r2SCAN gives Y$_8$As$_3$PS$_4$ (R$\bar{3}$m) a plasma frequency ω$_p$ of 4.60 eV, an RMS Fermi velocity of 7.86 ×10⁵ m/s, a resistivity–mean free path product (ρλ) of 19.0 ×10⁻¹⁶ Ω m², a minimum plasma frequency of 4.53 eV, a largest principal value of ω$_p$ of 4.74 eV and a resistivity × MFP along the best axis of 18.1 ×10⁻¹⁶ Ω m².